{"formula": "SnSb₂Te₄(0001)/NiTiO₃(0001) interface", "xc": "r2SCAN+rVV10", "ideal work of separation [J m-2]": 0.47, "shortest interatomic distance across the interface [Å]": 2.93, "interface dipole barrier [eV]": -0.42}
{"formula": "ScPtSb(110)/GaP(110) interface", "xc": "r2SCAN+rVV10", "ideal work of separation [J m-2]": 1.30, "shortest interatomic distance across the interface [Å]": 2.42, "interface dipole barrier [eV]": -0.53}
{"formula": "Ti₂AlC(0001)/Ge₂As₂Te₅(0001)", "xc": "r2SCAN+rVV10 with HSE06 band edges", "remark": "this method failed a lab check: a barrier's change between two metals on one substrate", "electron Schottky barrier [eV]": -0.06, "hole Schottky barrier [eV]": 0.51}
{"formula": "film of Pt₃Sn(111) on Si₃N₄(101̄0) (β-silicon nitride structure)", "xc": "r2SCAN+rVV10", "remark": "this method failed its lab check", "ideal work of separation [J m-2]": 2.33, "work of adhesion (capped at twice the metal surface energy) [J m-2]": 2.33, "Young contact angle θ_Y [degrees]": 69}
{"formula": "Si(111)/PtSi(110) heterointerface with Sn atoms occupying Si sites", "case": "1.3×10¹⁴/cm²", "xc": "r²SCAN", "remark": "an idealized interface; this method failed its lab check", "site energy w.r.t. the main interface site (substitutional, bulk-like Si) [eV]": 0.91, "substitutional dopant energy in the sixth silicon atomic layer from the interface, referenced to the primary interface site [eV]": 0.87, "E(Si site, 3rd atomic layer of Si) − E(main interface site) [eV]": 0.73, "energy on the substitutional site in the first atomic layer of Si relative to the main interface site [eV]": 0.49, "energy of the Si-site substitutional defect in the first atomic layer on the PtSi side, relative to the primary interface site [eV]": 0.00, "dopant energy on the Si sublattice deep inside PtSi, relative to the primary interface site [eV]": 1.16}
{"formula": "crystalline Zr₃ScC₄/a-Al₂O₃ stack, interfacial oxygen 2 nm⁻²", "xc": "r²SCAN", "remark": "a learned potential made the glass; this method failed its lab check", "effective work function of the metal on the dielectric [eV]": 3.606}
{"formula": "RhO₂ in contact with Ge(110)", "xc": "r²SCAN", "interface energy [J m-2]": -2.88}
{"formula": "P4132 Mo3Al2C(100) on P213 RuGe(100)", "xc": "r2SCAN+rVV10 with HSE06 band edges", "remark": "this method failed a lab check: a barrier's change between two metals on one substrate", "electron Schottky barrier [eV]": 0.34, "hole Schottky barrier [eV]": 0.21}
{"formula": "FePt(101)/SrGa₄O₇(100) interface", "xc": "r2SCAN+rVV10", "remark": "this method failed a lab check: work of separation", "ideal work of separation [J m-2]": 2.28}
{"formula": "PrPt₂(110)/LaAsTe(001) interface", "xc": "r2SCAN+rVV10", "remark": "this method failed a lab check: work of separation", "ideal work of separation [J m-2]": 2.02}
{"formula": "Ta₅Si₃ in contact with Si(100), with Sb segregation", "xc": "r2SCAN with HSE06 band edges", "remark": "this method failed its lab check", "electron Schottky barrier [eV]": 0.39, "hole Schottky barrier [eV]": 0.73}
{"formula": "film of Ni(111) on Al₂O₃(0001) (corundum structure)", "xc": "r2SCAN+rVV10 with HSE06 band edges", "electron Schottky barrier [eV]": 4.96, "measured": "Ni on Al2O3 (amorphous): Schottky barrier for electrons = 3.5 eV (ALD film on (100) Si, not crystallized, internal photoemission)"}
{"formula": "Im-3m Ta(110) on P63/mmc Mg3BN3(10-10)", "xc": "r2SCAN+rVV10 with HSE06 band edges", "remark": "this method failed a lab check: a barrier's change between two metals on one substrate", "electron Schottky barrier [eV]": 0.67, "hole Schottky barrier [eV]": 1.91}
{"formula": "Ca₂N/single-layer HfSe₂ junction", "xc": "r2SCAN+rVV10 with HSE06 band edges", "remark": "this method failed a lab check: a barrier's change between two contacts, against spectra", "electron Schottky barrier [eV]": 0.067, "hole Schottky barrier [eV]": 1.069}
{"formula": "Ru₃Pt/a-ZrO₂ stack", "xc": "r2SCAN with HSE06 band edges", "remark": "a learned potential made the glass; doubtful", "hole Schottky barrier [eV]": 3.266}
{"formula": "WB(001)/LiRhO₂(0001)", "xc": "r2SCAN+rVV10 with HSE06 band edges", "remark": "this method failed a lab check: a barrier's change between two metals on one substrate", "electron Schottky barrier [eV]": 2.22, "hole Schottky barrier [eV]": 1.16}
{"formula": "Cu₂GeTe₃(101)/Ge(111) interface", "xc": "r2SCAN+rVV10", "shortest interatomic distance across the interface [Å]": 2.32, "interface dipole barrier [eV]": -0.86}
{"formula": "AlB2-type YSi₂(101̄1)/Er(0001) interface", "xc": "r2SCAN+rVV10", "ideal work of separation [J m-2]": 2.40, "shortest interatomic distance across the interface [Å]": 2.81, "contact potential difference (CPD) [eV]": 0.72}
{"formula": "Cd3Zr on amorphous HfO2", "xc": "r²SCAN", "remark": "a learned potential made the glass", "work function Φ of the detached electrode [eV]": 3.600, "unrelaxed interfacial separation energy per unit area [J m-2]": 1.327}
{"formula": "I-42d ZnSiAs2(110) on R-3m TlErS2(0001)", "xc": "r2SCAN+rVV10 with HSE06 band edges", "remark": "4f levels left out", "valence band discontinuity ΔE_v (positive if higher in the film) [eV]": -0.56, "conduction band discontinuity ΔE_c (positive if higher in the film) [eV]": -0.68}
{"formula": "Ti2Cu3 on InAlAs2(001)", "xc": "r²SCAN", "interface energy [J m-2]": -0.23}
{"formula": "Pt₃Ga in contact with AlGaN₂(0001)", "xc": "r2SCAN with HSE06 band edges", "remark": "this method failed its lab check", "electron Schottky barrier [eV]": 2.36, "hole Schottky barrier [eV]": 1.82}
{"formula": "BaI₂(001)/Y₂SiO₅(201̄) interface", "xc": "r2SCAN+rVV10", "ideal work of separation [J m-2]": 0.77, "shortest interatomic distance across the interface [Å]": 2.47, "interface dipole barrier [eV]": -0.21}
{"formula": "Al₃Ca/a-HfO₂ stack", "xc": "r2SCAN with HSE06 band edges", "remark": "a learned potential made the glass; doubtful", "hole Schottky barrier [eV]": 4.643}
{"formula": "P in place of Si at the interface of TiN(001) on Si(001)", "case": "1.35×10¹⁴ per cm²", "xc": "r²SCAN", "remark": "an idealized interface; this method failed its lab check", "site energy w.r.t. the main interface site (substitutional, bulk-like Si) [eV]": 1.46, "E(Si site, 7th Si atomic layer) − E(main interface site) [eV]": 1.32, "E(Si site, 3rd atomic layer of Si) − E(main interface site) [eV]": 0.80, "energy on the substitutional site in the first atomic layer of Si relative to the main interface site [eV]": 0.00}
{"formula": "I4/mmm Pt2Si(112) on Pnma GdScO3(100)", "xc": "r2SCAN+rVV10", "remark": "this method failed a lab check: work of separation", "ideal work of separation [J m-2]": 1.66}
{"formula": "Y₅Si₃ in contact with Si(100), with Cl segregation", "xc": "r2SCAN with HSE06 band edges", "remark": "this method failed its lab check", "electron Schottky barrier [eV]": 0.07, "hole Schottky barrier [eV]": 1.05}
{"formula": "2D heterostructure HfNCl/GaGeTe", "xc": "HSE06 with r2SCAN's spin-orbit shift", "calculated bandgap of the bottom layer [eV]": 1.585, "calculated bandgap of the top layer [eV]": 3.373}
{"formula": "ZnS₁₋ₓTeₓ (x = 0.375)/Ge heterojunction, (110) orientation, at the in-plane lattice constant of Ge", "xc": "HSE06 + spin-orbit coupling", "remark": "this method failed a lab check: barrier for electrons", "conduction band discontinuity ΔE_c (positive if higher in the second layer) [eV]": -0.151}
{"formula": "V₂H in contact with AlGaAs₂(110)", "xc": "r²SCAN", "interface energy [J m-2]": 1.02}
{"formula": "Co₂B(101)/Ge(100)", "xc": "r2SCAN+rVV10 with HSE06 band edges", "remark": "this method failed a lab check: a barrier's change between two metals on one substrate", "electron Schottky barrier [eV]": 0.59, "hole Schottky barrier [eV]": 0.08}
{"formula": "YIn₃ in contact with ZnO(0001)", "xc": "r²SCAN", "interface energy [J m-2]": -2.44}